cesium nickel rhodium oxide Cs₂NiRhO₆ (C2/c, No. 15) by r2SCAN+U → E_form -1.1 eV/atom
barium iron technetium oxide Ba₂FeTcO₆ (P6₃mc, No. 186) by DFT (r2SCAN) → net spin moment 0.3 Bohr magnetons per atom
strontium cadmium iodide Sr₂Cd₃I₁₀ (R-3m, No. 166) by r2SCAN with spin-orbit coupling → VB-edge spin splitting Δv from r2SCAN 0.000 meV, valence-band-edge Rashba constant calculated with r²SCAN 0.00 eV Å, r2SCAN spin splitting at the conduction band minimum 0.000 meV, r²SCAN conduction-band-edge Rashba constant 0.00 eV Å, ΔE_valley (VBM, r2SCAN) 0.000 meV
K2TlInI4 (Fmmm) by DFT (r2SCAN) → ρ_calc 3.83 g cm⁻³, E_compound − E_competing phases 33 meV per atom, cohesive energy 2.55 eV/atom